1. Ge diffusion along the Σ = 5 symmetrical [001] tilt boundary on the (310) plane in body-centred cubic Mo: r2SCAN (remark: this method missed its lab check) energy difference between substitutional Ge and the most stable state of Ge there 0.00 eV, energy of interstitial or interstitialcy Ge above the most favourable Ge configuration there 1.06 eV
2. germanium diffusing along a symmetric Σ3 (111)[1-10] tilt boundary in FCC copper: RPBE (remark: the same calculation in r2SCAN missed its lab check) energy difference between substitutional Ge and the most stable state of Ge there 0.00 eV, energy of the Ge–vacancy pair on the Cu lattice sites above the Ge ground-state configuration there 0.83 eV